DFT results

According to PET-OMAD-S+D3(BJ) (machine-learned potential), a two-dimensional structure of In2TeSe (space group R3m, rhombohedral) (layer count 1) has a cleavage energy of 0.50 J/m².
According to r²SCAN+rVV10, W2HfMoS4Se4 (space group Pm) (remark: doubtful: it includes the strain energy of another functional's geometry) has a WMoS2Se2–WHfS2Se2 mixing energy (Pm endmembers as reference) of -2.069 meV per atom.
According to PBE0@PBE, the Cd2SSe (11-20) surface (space group P3m1, trigonal) (thickness t = 4.2 Å) has an electron affinity (EA) of 3.15 eV.
At the SevenNet-l3i5 (machine-learned potential) level, the LaCuOS (100) surface (space group P4/nmm, tetragonal) (thickness t = 3.9 Å) shows a surface energy of 0.60 J/m².
At the HSE03 level, Sn2Ge4Te3Se3 (space group Cm, monoclinic) (remark: doubtful: it includes the strain energy of another functional's geometry) shows a SnGe2Te3–SnGe2Se3 mixing energy (Cm endmembers as reference) of 2.137 meV per atom.
At the MACE-MPA-0+D3(BJ) (machine-learned potential) level, the monoclinic ZrO2 (001) surface (thickness t = 7.8 Å) shows a surface energy of 1.41 J/m². Measurements on ZrO2 (monoclinic, P21/c) find a mean surface energy of 2.9 J/m² (surface enthalpy, hydrated surface, averaged over facets, calorimetry on nanoparticles).
At the HSE03 level, a two-dimensional structure of CrCl3 (space group C2/m, monoclinic) (2L) shows a maximum site-projected spin moment of 3.004 μ_B.
At the DFT-LDA level, Mo6CoIr (space group Pm-3, cubic) shows a magnetic moment of 0.20 Bohr magnetons per atom.